monoclinic HfTiWSi6 (#3)
functional: r2SCAN
ΔHf: -0.42 eV atom⁻¹

tetragonal ScNiC2 (#129)
functional: optB88-vdW
density of states N(E) averaged over approximately EF ± 0.2 eV: 0.431 states/eV per atom